Simulation summary

r2SCAN with HSE06 band edges run on Ag2MgSiSe3S (space group Cm), Ni on Mg's site finished: E(0/-1) - E_VBM = 1.24 eV, E_CBM - E(0/-1) = 0.66 eV
HSE run on bismuth scandium telluride BiScTe₃ (space group R3m), antisite bismuth on the tellurium sublattice (Bi_Te), 3a site at (0, 0, 0.39) finished: E(0/-1) - E_VBM = 0.00 eV, E_CBM - E(0/-1) = 1.29 eV
HSE run on tetragonal strontium titanate (space group I4/mcm), strontium self-interstitial (Srᵢ) (remark: By its imaginary polar vibration the perfect crystal would distort at 0 K, and these numbers are for the undistorted form) finished: E(+2/+1) - E_VBM = 3.39 eV, E_CBM - E(+2/+1) = 0.00 eV, E(+1/0) - E_VBM = 3.39 eV, E_CBM - E(+1/0) = 0.00 eV
r2SCAN with HSE06 band edges run on HP2-silicon disulfide, titanium substituting for silicon (Ti_Si), Wyckoff 4e, x = 0.37, y = 0.13, z = 0.0 finished: E(0/-1) - E_VBM = 2.98 eV, E_CBM - E(0/-1) = 0.88 eV
HSE run on CaP (space group P-62m), Ge on P's site, site 4h at 1/3 2/3 0.2 finished: E(+1/0) - E_VBM = 0.11 eV, E_CBM - E(+1/0) = 0.90 eV, E(0/-1) - E_VBM = 0.52 eV, E_CBM - E(0/-1) = 0.49 eV
r2SCAN+rVV10 with HSE06 band edges run on C10H6N2O4 (space group P-1), F on O's site, site 2i at 0.29 0.43 0.92 (remark: further charges may be stable) finished: E(0/-1) - E_VBM = 2.58 eV, E_CBM - E(0/-1) = 0.26 eV
r2SCAN+rVV10 with HSE06 band edges run on WMoS4 (space group Amm2), Pm on W's site (remark: further charges may be stable; 4f levels left out) finished: E(0/-1) - E_VBM = 0.10 eV, E_CBM - E(0/-1) = 1.43 eV
r2SCAN+rVV10 with HSE06 band edges run on barium indium selenide BaIn₂Se₄ (space group Fddd), indium vacancy defect (Vac_In), Wyckoff site 32h, x = 0.09, y = 0.3, z = 0.25 finished: E(+2/+1) - E_VBM = 0.22 eV, E_CBM - E(+2/+1) = 2.45 eV, E(+1/-1) - E_VBM = 1.22 eV, E_CBM - E(+1/-1) = 1.45 eV, E(-2/-3) - E_VBM = 2.02 eV, E_CBM - E(-2/-3) = 0.66 eV
r2SCAN+rVV10 with HSE06 band edges run on ordered Mg₀.₅Zn₀.₅Se (space group Pmn2₁), cobalt substituting for magnesium (Co_Mg) finished: E(+1/0) - E_VBM = 0.18 eV, E_CBM - E(+1/0) = 2.83 eV, E(0/-1) - E_VBM = 2.69 eV, E_CBM - E(0/-1) = 0.32 eV
r²SCAN run on alpha-alumina (space group R-3c), calcium substituting for aluminum (Ca_Al) finished: E(+2/+1) - E_VBM = -0.27 eV, E(+1/0) - E_VBM = 0.08 eV, E(0/-1) - E_VBM = 0.43 eV
DD-RSH-CAM run on barium hafnium oxide BaHf₂O₅ (space group C2/m), antisite hafnium on the barium sublattice (Hf_Ba), site multiplicity 4, Wyckoff letter i, coordinates 0.15, 0, 0.5 (remark: further charges may be stable) finished: E(+2/+1) - E_VBM = 5.11 eV, E_CBM - E(+2/+1) = 1.39 eV
HSE run on magnesium tungsten oxide Mg₃WO₆ (space group R-3), oxygen self-interstitial (Oᵢ) finished: E(+2/+1) - E_VBM = 0.97 eV, E_CBM - E(+2/+1) = 3.84 eV, E(+1/0) - E_VBM = 1.44 eV, E_CBM - E(+1/0) = 3.36 eV, E(0/-2) - E_VBM = 2.76 eV, E_CBM - E(0/-2) = 2.04 eV
HSE run on Hf₂N₂S (space group Immm), nitrogen self-interstitial (Nᵢ) finished: E(0/-1) - E_VBM = 1.07 eV, E_CBM - E(0/-1) = 2.14 eV, E(-1/-3) - E_VBM = 3.09 eV, E_CBM - E(-1/-3) = 0.11 eV
r2SCAN with HSE06 band edges run on AlScCO (space group P6₃mc), magnesium substituting for scandium (Mg_Sc) finished: E(0/-1) - E_VBM = 0.05 eV, E_CBM - E(0/-1) = 2.12 eV
r2SCAN+rVV10 with HSE06 band edges run on barium thorium bromide BaThBr₆ (space group Pmma), hydrogen interstitial (Hᵢ) finished: E(+1/-1) - E_VBM = 2.27 eV, E_CBM - E(+1/-1) = 1.73 eV
HSE run on SrZn₂As₂O₈ (space group P2₁/c), arsenic vacancy defect (Vac_As), Wyckoff 4e, x = 0.45, y = 0.7, z = 0.06 (remark: further charges may be stable) finished: E(-1/-3) - E_VBM = 3.73 eV, E_CBM - E(-1/-3) = 1.34 eV, E(-3/-5) - E_VBM = 4.99 eV, E_CBM - E(-3/-5) = 0.08 eV
HSE run on Hf3GeO8 (space group I-42m), Sb on Ge's site finished: E(+1/-1) - E_VBM = 4.05 eV, E_CBM - E(+1/-1) = 2.33 eV
r2SCAN+rVV10 with HSE06 band edges run on SiSeS (space group P2₁/c), aluminum substituting for silicon (Al_Si) finished: E(0/-1) - E_VBM = 1.08 eV, E_CBM - E(0/-1) = 2.61 eV
HSE run on cubic antiperovskite Na₃OCl, selenium substituting for chlorine (Se_Cl) (remark: further charges may be stable) finished: E(0/-1) - E_VBM = 0.68 eV, E_CBM - E(0/-1) = 2.91 eV
HSE run on AgRb₂As₃Se₆ (space group P2₁/c), selenium vacancy defect (Vac_Se), Wyckoff 4e, x = 0.25, y = 0.58, z = 0.96 (remark: further charges may be stable) finished: E(+2/0) - E_VBM = 0.33 eV, E_CBM - E(+2/0) = 1.81 eV
r2SCAN+rVV10 with HSE06 band edges run on ordered InAs₀.₈₇₅P₀.₁₂₅ (space group F-43m), arsenic vacancy defect (Vac_As), 4a site at (0, 0, 0) (remark: further charges may be stable) finished: E(+1/0) - E_VBM = 0.53 eV, E_CBM - E(+1/0) = 0.00 eV
r2SCAN with HSE06 band edges run on HgCu₂SiSe₄ (space group Pmn2₁), fluorine substituting for selenium (F_Se), site multiplicity 4, Wyckoff letter b, coordinates 0.23, 0.16, 0.36 finished: E(+1/0) - E_VBM = 1.04 eV, E_CBM - E(+1/0) = 0.01 eV
HSE run on 3C-SiC (space group F-43m), In on Si's site (remark: further charges may be stable) finished: E(0/-1) - E_VBM = 0.62 eV, E_CBM - E(0/-1) = 1.60 eV
r2SCAN with HSE06 band edges run on Ge5Si11 (space group P1), In on Ge's site, site 1a at 0.49 0.43 0.69 finished: E(0/-1) - E_VBM = 0.03 eV, E_CBM - E(0/-1) = 1.05 eV
HSE run on silver cadmium aluminum telluride AgCd₂AlTe₄ (space group I-42m), tellurium vacancy defect (Vac_Te) finished: E(+2/0) - E_VBM = 0.70 eV, E_CBM - E(+2/0) = 1.13 eV, E(0/-2) - E_VBM = 1.57 eV, E_CBM - E(0/-2) = 0.25 eV
HSE run on ordered ZnSnAs₁.₅P₀.₅ (space group C2), zinc vacancy defect (Vac_Zn) (remark: further charges may be stable) finished: E(+2/-2) - E_VBM = 0.32 eV, E_CBM - E(+2/-2) = 0.64 eV
HSE run on Al₂CS (space group P-4m2), silicon substituting for aluminum (Si_Al) finished: E(+1/0) - E_VBM = 1.15 eV, E_CBM - E(+1/0) = 0.04 eV
r²SCAN run on hexagonal La2O3 (space group P-3m1), N on O's site next to N on O's site (remark: a level of N_O–N_O may be missing) finished: E(+3/+2) - E_VBM = 1.72 eV, E(+2/-2) - E_VBM = 2.22 eV
DD-RSH-CAM run on barium hafnium nitride BaHfN₂ (space group P4/nmm), niobium substituting for hafnium (Nb_Hf) finished: E(+1/0) - E_VBM = 2.24 eV, E_CBM - E(+1/0) = 0.37 eV
r2SCAN with HSE06 band edges run on copper magnesium vanadium oxide CuMgVO₄ (space group Cmcm), antisite copper on the magnesium sublattice (Cu_Mg) finished: E(0/-1) - E_VBM = 1.31 eV, E_CBM - E(0/-1) = 1.33 eV
HSE run on lithium hexafluorohafnate (space group P-31m), hafnium self-interstitial (Hfᵢ) finished: E(+1/0) - E_VBM = 8.02 eV, E_CBM - E(+1/0) = 1.89 eV, E(0/-1) - E_VBM = 8.56 eV, E_CBM - E(0/-1) = 1.35 eV, E(-1/-2) - E_VBM = 9.33 eV, E_CBM - E(-1/-2) = 0.57 eV
HSE run on wurtzite InSb (space group P63mc), Sn on In's site finished: E(+1/0) - E_VBM = 0.37 eV, E_CBM - E(+1/0) = 0.00 eV